Calculated properties

According to transition-state theory on r²SCAN+rVV10 (no better than guessing on published processes), the initial uptake of MoCl5 after the inhibitor trimethoxy(propyl)silane (100 Pa; a layer with a one-molecule gap in each cell wherever it stays) on bare Cu(111) vs. a-SiO2 (4.1 OH/nm²) (p_precursor = 10 Pa) (remark: this method missed its lab check on sticking probabilities; first steps on ideal surfaces, not a film's selectivity; one patch of a glass that a learned potential made; the slab has a lower form; this approach missed its lab check on selectivity; uptake on Cu(111) may be too high; uptake on SiO2 may be too low) has an orders of magnitude by which uptake on Cu(111) is faster than on SiO2 at 250 °C of 1.0, an orders of magnitude by which uptake on Cu(111) is faster than on SiO2 at 400 °C of 1.8 and an orders of magnitude by which uptake on Cu(111) is faster than on SiO2 at 550 °C of 2.2.